formula, space group, functional, result
tetragonal AcGaN2, "P4/nmm, #129", r2SCAN meta-GGA, calculated band gap 0.05 eV
AlTaWO6, Cmmm, HSE06 hybrid DFT, calculated minimum direct energy gap 0.78 eV; calculated electronic band gap Eg with SOC included 0.69 eV
tetragonal AlTiO3F, "P42/m, #84", r2SCAN meta-GGA, G 79 GPa; elastic modulus (E) 204 GPa
monoclinic La2MnTaO6, "P21/c, #14", r2SCAN meta-GGA, heat of formation -3.14 eV/atom
tetragonal SrMn2N4, "I422, #97", r2SCAN meta-GGA, area-averaged γ of the equilibrium crystal shape (ECS) 0.55 J/m2; largest {hkl} Wulff area fraction 82 %; flatness of the equilibrium crystal shape 1; crystal elongation from the Wulff construction 3.21; sphericity of the Wulff shape 0.74; formation energy E_f of 5 nm NPs -0.327 eV/atom
orthorhombic Mn2Fe3AlB4, "Pmmm, #47", r2SCAN meta-GGA, volume 9.0 Å³/atom
trigonal Al2O (aluminum(I) oxide), "P-3m1, #164", r2SCAN+rVV10, G 69 GPa; elastic modulus (E) 176 GPa
3R-cuprous aluminate, -, "an optimally tuned hybrid (PBE-based, with a spin-orbit correction)", calculated Eg^dir − Eg (optimally tuned hybrid) 0.46 eV